{"formula": "HfZrO4", "sg": "Pc", "case": "(010) surface, 15.9 Å film", "xc": "PBE0@PBE", "conduction band minimum below the vacuum level [eV]": 2.45}